| crystal | symmetry | functional | volume [Å^3/atom] |
|---|---|---|---|
| Ti₄NbC₄ | I4/m | r²SCAN | 11.5 |
| KBaTa₂Si₆O₁₈ | P312 | r²SCAN | 14.0 |